Calculations on [Sn(C$_{10}$H$_{12}$N$_{2}$O$_{8}$)]2− in water (roughly trigonal prismatic, singlet, ligand bound by 2 amine N and 4 carboxyl O; ligand, in any protonation state: ethylenediaminetetraacetate) with ωB97M-V/SMD//B3LYP-D4 with no outer waters yield an IAO net charge q(Sn) of 0.98 e and an intrinsic atomic orbital charge on the ethylenediaminetetraacetate ligand of -2.97 e.